Calculated properties

At the r2SCAN level, Ni6GaSn [P-6m2] shows a heat of formation of -0.18 eV per atom.

According to r2SCAN, FeTa [#166] has a heat of formation of -0.09 eV per atom.

At the r2SCAN level, PdCu8 [I4/mmm] shows a heat of formation of -0.04 eV per atom.

At the r2SCAN+rVV10 level, C10H8AgN3O2 [#13] shows a heat of formation of -0.01 eV per atom.

According to r2SCAN, FeZn13 [C2/m] has a heat of formation of -0.01 eV per atom.

According to r2SCAN, Au3AgBa2Ge4 [#115] has a heat of formation of -0.48 eV per atom.

According to r2SCAN, Ag4TeF10 [I4/m] has a heat of formation of -1.53 eV per atom.

According to r2SCAN, TaNpSrO6 [#163] has a heat of formation of -3.25 eV per atom.

According to r2SCAN, Ba2Ru4Ge3As [Amm2] has a heat of formation of -0.59 eV per atom.

According to r2SCAN, In5Pt11 [#10] has a heat of formation of -0.48 eV per atom.

At the r2SCAN level, HfMg30CaO32 [#123] shows a heat of formation of -2.89 eV per atom.

According to r2SCAN, ordered ScHf0.5Zr0.5 [#25] has a heat of formation of 0.07 eV per atom.

According to r2SCAN, Cs4LiPu3O12 [Fmm2] has a heat of formation of -2.43 eV per atom.

At the r2SCAN+U+rVV10 level, ZrMnCl6 [#148] shows a heat of formation of -1.89 eV per atom.

According to r2SCAN, CaAgLi2F8 [#12] has a heat of formation of -2.48 eV per atom.

At the r2SCAN level, InAuAg4 [#65] shows a heat of formation of -0.08 eV per atom.